Computed values

PBE+SOC predicts that AsNbTe₄ in Cmmm, #65 (0.5 GPa) has a calculated band gap of 0.00 eV.